DFT results

hybrid DFT (HSE06) gives boron trifluoride [P3_121, #152] a calculated bandgap energy of 10.62 eV.